First-principles data

HSE06 run on SrSn₅Te₆(010) (C2/m), 20.2 Å thin film finished: calculated energy band gap = 0.7 eV
HSE06 run on MgCuP (F-43m) finished: calculated energy band gap = 1.6 eV
HSE06 run on Sc₂Co₂Si(100) (Immm), 7.5 Å thin film finished: calculated energy band gap = 0.0 eV
GAM run on Ag₂Cu₇ (Immm) finished: calculated energy band gap = 0.0 eV